First-principles data

Formula  Space group  Case  Method  Surface formation energy [J/m²]
CsBrF6(11-20) surface  No. 166  11.5-Å-thick slab  DFT (PBEsol)  0.08